Calculated properties

PBEsol run on FePd4Ni4 [I4/mmm], -1.5% biaxial strain in the (110) plane finished: net magnetic moment μ = 0.77 μB per atom
AM05 run on Mo2CrN [P63/mmc] finished: net magnetic moment μ = 0.30 μB per atom
PBEsol run on Nb4V4Ru4Al3Ga [P-43m] finished: net magnetic moment μ = 0.70 μB per atom
HSE06 run on Co3Sn2Sb [P4/mmm] finished: net magnetic moment μ = 0.65 μB per atom
HSE06 run on Li4NiN2 [Immm] (remark: not the ground state) finished: net magnetic moment μ = 0.29 μB per atom
r2SCAN+SOC run on Cs2RbCoO6 [Fm-3m] finished: net magnetic moment μ = 0.60 μB per atom
OFR2 run on ReAgF6 [R-3] finished: net magnetic moment μ = 0.25 μB per atom
HSE06 run on PbFe2ZrO6 [R32], on the lattice of PbAl2ZrO6 finished: net magnetic moment μ = 1.00 μB per atom